Computed values

compound & symmetry & case & theory & remark & electron band mass [m_0] \\
\hline
monoclinic ordered Sc0.25Al0.75N & Cm & - & LDA & doubtful & 1.07 \\
rhombohedral ordered Cd0.5Zn0.5SnO3 & R3 & uniaxial [0001] strain of +2.25%, laterally clamped & GGA-PBEsol & - & 0.17 \\
trigonal GeBi2Sb2Te7 & P-3m1 & - & rev-vdW-DF2 & doubtful: the gap is so narrow that the bands may be inverted & 0.10 \\
Ba2ZrPbO6 & P4/mmm & - & GGA-PBEsol & - & 0.20 \\